Experimentally, SnO2 (P42/mnm) has a formation enthalpy of -2.006 eV/atom (tetragonal, 298 K).
Q: What does SCAN give for rutile stannic oxide (remark: doubtful: it includes the strain energy of another functional's geometry)?
A: The enthalpy of formation is -1.93 eV per atom.

As measured, PtSn (P63/mmc) has a = 4.1, c = 5.43 Å (NiAs type, composition may deviate from nominal).
Task: estimate the DFT (r2SCAN) result for niggliite (PtSn).
Answer: cell length a 4.136 Å and cell parameter along the c axis 5.478 Å

Task: estimate the SCAN+rVV10 result for the (100) surface of Sr₂Pd₄As₃ (I4̄m2) (t_film = 4.3 Å).
Answer: E_vac − E_F 3.87 eV

Q: What does hybrid DFT (HSE06) give for ZrAuZn₄ (P6/mmm)?
A: The density of electronic states g(E) within roughly 0.4 eV on either side of the Fermi level is 0.333 states/eV per atom.

Q: What does TPSS give for the (010) surface of InAl₂Sb₃ (Imm2) (t_film = 20.0 Å)?
A: The computed lowest direct band-gap energy E_dir is 1.194 eV.

Q: What does hybrid DFT (HSE06) give for the Sn_Ge defect (next to 3 Cu and 6 Sc) in ScCuGe (P31m) (substituted fraction x = 1/9)?
A: The density of electronic states g(E) within roughly 0.4 eV on either side of the Fermi level is 0.128 states/eV per atom.

Task: estimate the DFT (r2SCAN) result for the (001) surface of Hf₆Fe₅Ni (Immm) (t_film = 6.6 Å) (remark: doubtful).
Answer: E_vac − E_F 4.34 eV

Measurements on bulk Sr3Al2O6 (Pa-3) find a band gap of 6.3 eV.
Task: estimate the hybrid DFT (HSE06) result for the (101) surface of tristrontium aluminate (I4/mmm) (t_film = 7.4 Å).
Answer: computed bandgap energy 3.77 eV